Computed values

Calculations on antipolar orthorhombic (Pbca) Hf0.5Zr0.5O2 with Se on 6.25% of the anion sites (stress-free, one quasi-random Hf16Zr16O60Se4 cell) with r²SCAN+rVV10 (remark: the antipolar phase is strongly distorted) yield a mean Bader charge on Hf atoms of 2.70 e, a mean Bader charge on Zr atoms of 2.62 e, a mean Bader charge on O atoms of -1.35 e and a mean Bader charge on Se atoms of -1.05 e.